DFT results

Crystal, Symmetry, Theory, Remark, Result, experiment
RbTl(SH)2, #87, DFT (r2SCAN), -, field gradient Vzz (Rb) -1.26 ×10²¹ V/m²; field gradient's asymmetry (Rb) 0.00; quadrupole coupling size (Rb) 4.06 MHz; highest NQR line (Rb) 2.03 MHz; field gradient Vzz (Tl) -1.36 ×10²¹ V/m²; field gradient's asymmetry (Tl) 0.00, -
ErAu4, #87, DFT (r2SCAN), -, mean Bader charge (Er) 1.77 e; mean Bader charge (Au) -0.44 e, -
CeZn3, Pnma, DFT (r2SCAN), -, mean Bader charge (Ce) 1.32 e; mean Bader charge (Zn) -0.44 e, -
Mg2Ga2Al3, #65, DFT (r2SCAN), -, colour CIELAB (L*) 93; colour CIELAB (a*) -1; colour CIELAB (b*) 0.00; colour CIELAB (C*) 1, -
SrYAlSe4, #11, r²SCAN+rVV10, -, mean Bader basin volume (Sr) 19.7 Å³; mean Bader basin volume (Y) 15.8 Å³; mean Bader basin volume (Al) 5.5 Å³; mean Bader basin volume (Se) 35.8 Å³, -
Nb4Ir5Al, #123, DFT (r2SCAN), -, "electrons per atom (filled shells, Nb 4d) 4.1; band centre from the Fermi level (filled shells, Nb 4d) -2.74 eV; electrons per atom (filled shells, Ir 5d) 7.9; band centre from the Fermi level (filled shells, Ir 5d) -3.27 eV; electrons per atom (filled shells, Al 3p) 2.2; band centre from the Fermi level (filled shells, Al 3p) -4.79 eV", -
Ag5BiS6, #12, DFT (r2SCAN), -, states at the Fermi level 0.44 per eV per atom, -
CsLiZrCl6, #163, r²SCAN+rVV10, -, hole mass (in the ab plane) 8.5 m_e; hole mass (along c) 30 m_e, -
La2SnBi, Cmcm, r²SCAN+rVV10, -, states at the Fermi level per eV per atom of its element (La 5d) 0.67; states at the Fermi level per eV per atom of its element (La 4f) 0.044; states at the Fermi level per eV per atom of its element (Sn 5s) 0.004; states at the Fermi level per eV per atom of its element (Sn 5p) 0.43; states at the Fermi level per eV per atom of its element (Bi 6s) 0.001; states at the Fermi level per eV per atom of its element (Bi 6p) 0.067, -
Cs2ZnTiS4, #70, r²SCAN+rVV10, -, calculated least direct gap 2.67 eV, -
LiCePo2, #166, r²SCAN+rVV10, -, "electrons per atom (filled shells, Ce 5d) 1.8; band centre from the valence band top (filled shells, Ce 5d) -2.37 eV; electrons per atom (filled shells, Ce 4f) 1.2; band centre from the valence band top (filled shells, Ce 4f) -0.13 eV; electrons per atom (filled shells, Po 6p) 4.7; band centre from the valence band top (filled shells, Po 6p) -2.02 eV", -
ErS2, P4/nmm, DFT (r2SCAN), -, volume 19.1 Å³/atom, -
Ti2MoRh, #123, DFT (r2SCAN), -, width of hyperbolic range 0.00 eV; mean interband ε2 from 800 to 2500 nm 52, -
LaAg2, #63, DFT (r2SCAN), -, permittivity at 633 nm (ε1) -6.0; permittivity at 633 nm (ε2) 17, -
Rb2CaI2Br2, #139, r²SCAN+rVV10, -, electron mass (in the ab plane) 0.36 m_e; electron mass (along c) 0.42 m_e, -
Cs2Au2VTe4, C222, r²SCAN+rVV10, -, states at the Fermi level 0.30 per eV per atom, -
PuSI, #59, r²SCAN+rVV10, -, electron mass (along b) 2.6 m_e; electron mass (along a) 8.8 m_e; electron mass (along c) 50 m_e, -
Li4AlCr3O8, #2, r²SCAN+U shifted to the HSE06 gap, -, refractive index at 589 nm (perpendicular to the ac plane) 1.88; refractive index at 589 nm (at 4° from a) 2.01; refractive index at 589 nm (at 4° from c) 2.02, -
BeAsBr, #63, r²SCAN+rVV10, -, quadrupole coupling size (As) 221 MHz; highest NQR line (As) 114 MHz; field gradient Vzz (Br) -24.3 ×10²¹ V/m²; field gradient's asymmetry (Br) 0.69; quadrupole coupling size (Br) 181 MHz; highest NQR line (Br) 97.6 MHz, -
CsSrPuBr6, #163, r²SCAN+rVV10, -, net moment 0.56 μB/atom, -
Cs2US2F2, #12, r²SCAN+rVV10, -, energy of formation -2.60 eV/atom, -
Sb2O2(SO4), #18, r²SCAN+rVV10, -, mean Bader basin volume (Sb) 20.6 Å³; mean Bader basin volume (S) 3.5 Å³; mean Bader basin volume (O) 14.9 Å³, -
SrTi(AsO4)2, #12, DFT (r2SCAN), -, elastic constant (C11) 92.0 GPa; elastic constant (C12) 49.9 GPa; elastic constant (C13) 24.5 GPa; elastic constant (C22) 207 GPa; elastic constant (C23) 50.6 GPa; elastic constant (C33) 108 GPa, -
ScZrNiZn, #216, DFT (r2SCAN), "metallic, and in good metals electrons carry most of the heat", bulk over shear modulus 2.73; longitudinal sound speed 5.15 km/s; transverse sound speed 2.55 km/s; mean sound speed 2.87 km/s; Debye temperature 331 K; minimum lattice thermal conductivity 0.86 W/(m K), -
K2CeGe2O6, #12, r²SCAN+U, -, "electrons per atom (filled shells, K 3p) 6.0; band centre from the valence band top (filled shells, K 3p) -12.40 eV; electrons per atom (filled shells, Ce 5d) 1.5; band centre from the valence band top (filled shells, Ce 5d) -3.17 eV; electrons per atom (filled shells, Ce 4f) 0.8; band centre from the valence band top (filled shells, Ce 4f) -1.82 eV", -
BaCuGa, #198, DFT (r2SCAN), -, unscreened plasma energy of free electrons 1.72 eV; lowest plasmon 10.32 eV; plasmonic quality −ε1/ε2 at 633 nm 0.16; sunlight absorbed by an opaque piece 44 %; daylight through a 10 nm film 25 %; mean interband ε2 from 800 to 2500 nm 32, -
Li2CaMnCl8, #2, r²SCAN+U+rVV10, -, electron density of states mass 1.9 m_e; effective density of conduction states at 300 K 6.8e+19 per cm³; distance to the next conduction band of its spin 0.45 eV; distance to the conduction bottom of the other spin 2.04 eV; hole mass 4.6 m_e; hole density of states mass 4.8 m_e, -
α′-Ag3In, Pm-3m, DFT (r2SCAN), -, "electrons per atom (filled shells, Ag 4d) 9.8; band centre from the Fermi level (filled shells, Ag 4d) -5.12 eV; electrons per atom (filled shells, In 5s) 1.4; band centre from the Fermi level (filled shells, In 5s) -5.97 eV; electrons per atom (filled shells, In 5p) 2.5; band centre from the Fermi level (filled shells, In 5p) -3.36 eV", -
Y4C2P, #63, DFT (r2SCAN), -, "electrons per atom (filled shells, Y 4d) 1.9; electrons per atom (filled shells, C 2p) 3.4; band centre from the Fermi level (filled shells, C 2p) -1.66 eV; electrons per atom (filled shells, P 3p) 4.0; band centre from the Fermi level (filled shells, P 3p) -3.03 eV", -
SrCaNi, #11, r²SCAN+rVV10, -, elastic constant (C46) 0.1 GPa, -
NiCu6Zn12, R-3, DFT (r2SCAN), -, nearest neighbours (Ni–Zn) 2.50 Å; nearest neighbours (Cu–Zn) 2.51 Å; nearest neighbours (Ni–Cu) 2.51 Å, -
LiC6, P6/mmm, DFT (r2SCAN), -, unscreened plasma energy of free electrons 5.89 eV; least unscreened plasma energy over polarisations 2.79 eV; lowest plasmon 2.82 eV; width of clear window above plasmon 0.15 eV; plasmonic quality −ε1/ε2 at 633 nm 9.6; sunlight absorbed by an opaque piece 32 %, "plasma energy = 5.5 eV (in the basal plane, optical reflectance)"